Computed values

Formula & Symmetry & Method & Formation energy [eV per atom] & experiment \\
\hline
LaBe2Si2 & #139 & PBE & -0.36 & - \\
M'-gadolinium tantalate & - & r2SCAN & -3.51 & - \\
CaAlSnH & #156 & r2SCAN+rVV10 & -0.46 & - \\
Li3Ca3LaN4 & Pm & r2SCAN & -0.83 & - \\
RaSeS & Fmmm & r2SCAN+rVV10 & -1.54 & - \\
Y2PtGa & #38 & r2SCAN & -1.02 & - \\
K3IrCl6 & #14 & r2SCAN & -1.64 & K3IrCl6 (phase not stated): formation enthalpy -374 kcal/mol (single crystal) \\
Sc3PtGa3Ge2 & #189 & r2SCAN & -0.84 & - \\